## rhombohedral Ag3LiMg3Pt [#166]
r2SCAN+rVV10 results
G: 25 GPa
elastic modulus: 68 GPa

## tetragonal Ba2O9Ta5 [#123]
r2SCAN results
calculated density: 10.35 g/cm^3
energy above the lowest-energy combination of other phases: 15 meV per atom
cohesive energy per atom: 7.17 eV atom⁻¹
DOS at E_F: 0.127 per eV per atom

## koechlinite (Bi2MoO6)
r2SCAN with independent particles and HSE06's gap results
constringence: 18.1
polarization anisotropy of the absorption onset: 0.29 eV
independent-particle electronic dielectric constant: 5.72
photovoltaic efficiency limit for an absorber thickness of 500 nm: 1.4 %
absorption coefficient at 589 nm: 0.00 per μm

## Pd2SeI2 [P41212]
r2SCAN results
energy above the lowest-energy combination of other phases: 28 meV per atom

## cubic Al3Ga2O12Y3 [#230], temperature: 300, mass of: Ga, mass: 50.9
Boltzmann equation in PET-MAD, on a structure that the potential relaxed and DFT didn't, with Ga's mass set to 50.9 results
direction-averaged lattice thermal conductivity κ_lat at room temperature from the phonon BTE with a machine learning potential and one element's atomic mass altered: 8.74 W/mK
lattice thermal conductivity along the most conductive direction at room temperature from the Boltzmann transport equation (machine-learned potential, atomic mass of one element changed): 8.74 W/mK
smallest eigenvalue of κ_lat (MLIP, phonon BTE, T = 300 K, one element's mass altered): 8.74 W/mK
MLIP-BTE phonon thermal conductivity anisotropy factor (highest/lowest direction) at room temperature with one element's atomic mass modified: 1.00
average isotopically pure lattice thermal conductivity at room temperature (BTE, machine-learning potential, atomic mass of one element changed): 8.75 W/mK
MLIP-BTE average phonon linewidth normalized by frequency at room temperature with mass substitution on one element: 1.47 %

## rhombohedral AlF6KNa2 [#146], (10-14) facet
r2SCAN results
E_surf: 0.55 J m-2

## KIrO2 [R-3m]
HSE06 results
calculated band gap E_g: 3.37 eV

## α-lithium oxide
r2SCAN results
G: 76 GPa
elastic modulus: 177 GPa
expt.: Young's modulus = 140 GPa (ceramic)

## rhombohedral Co3Ge3IrSb6Te3 [#148]
r2SCAN results
G: 64 GPa
elastic modulus: 157 GPa

## orthorhombic CaCo2NiO6 [#62]
r2SCAN+rVV10 results
maximum local magnetic moment: 0.86 μ_B
magnetisation μ_0M: 0.00 T
energetic preference for ferromagnetism over the lowest-lying alternative ordering: -6 meV per magnetic atom

## orthorhombic BBeRuY [#33]
r2SCAN results
bulk modulus K: 154 GPa

## Tm2Mo2O7 [P1]
r2SCAN+U, quasi-harmonic to first order results
r2SCAN+U mean linear CTE at room temperature: 3.0 ppm/°C
mean linear thermal expansion coefficient from 300 to 1000 K calculated with r2SCAN+U: 4.1 ppm/°C
average Grüneisen parameter at room temperature (r2SCAN+U): 0.52
r2SCAN+U thermal pressure coefficient at room temperature: 1.38 MPa/K